According to HSE12s, La4IrIn3 (Pmm2, orthorhombic) has a calculated energy band gap of 0.00 eV.
In the lab, SnS2 (P-3m1) shows a formation enthalpy of -167 kJ/mol (298 K). At the DFT (PBEsol) level, SnS2 (Pna2_1, orthorhombic) shows a formation enthalpy of -0.31 eV atom⁻¹.
According to DFT (PBEsol), NbPt6Ga (P4/mmm, tetragonal) has a density of states N(E) averaged over approximately E_F ± 0.2 eV of 0.334 states/eV per atom, a modulus of rigidity (Hill average) of 95.66 GPa, a VRH Young's modulus of 255.4 GPa, a C11 of 359.1 GPa, a C12 of 212.8 GPa and a C13 of 207.5 GPa.
At the PET-OMAD-S (machine-learned potential) level, wurtzite ZnO (P63mc) (-2% biaxial strain in the (10-10) plane) shows a lowest zone-center optical phonon frequency (negative if imaginary) of 80.87 cm-1.
According to DFT (PBEsol), TaTiSi (I4/mmm, tetragonal) has a lowest zone-center optical phonon frequency (negative if imaginary) of 101.5 cm-1, a ρ_ab (phonon-limited, 300 K) of 16.92 micro-ohm cm, a phonon-limited resistivity along the c axis at 300 K of 34.66 micro-ohm cm, an electron-phonon interaction constant lambda of 0.321 and an electron mean free path λ (300 K) of 6.756 nm.
At the r2SCAN meta-GGA level, Ti4Pt4In2BiSb (I-4, tetragonal) (uniaxial [110] strain of +4.5%, laterally clamped) shows a lowest zone-center optical phonon frequency (negative if imaginary) of 65.57 cm-1.
According to DFT (PBEsol), LiZn2GaS4 (I-42m, tetragonal) has a lowest zone-center optical phonon frequency (negative if imaginary) of 98.66 cm-1, a relative permittivity ε_r (electronic contribution, averaged over directions) of 5.603, a long-wavelength refractive index n_∞ averaged over polarisation directions of 2.367 and a Δn (n_e − n_o) of 0.030.
According to rVV10, ordered ZrPtSe3.5Te0.5 (P3m1, trigonal) (uniaxial strain ∥ [1-100]: +0.5%) has a density of states N(E) averaged over approximately E_F ± 0.4 eV of 0.299 states/eV per atom, an elastic strain energy of 0.191 meV/atom and an applied uniaxial stress (σ > 0 for tension) of 0.484 GPa.